clinopyroxene FeGe2NaO6, (110) face, slab thickness = 13.1 Å by HSE06 (remark: not the ground state) -> maximum site-projected spin moment 4.141 μB
cubic intermetallic HfIrCoIn (F-43m, cubic), (110) face, slab thickness = 6.7 Å by PBEsol (remark: doubtful) -> maximum site-projected spin moment 0.478 μB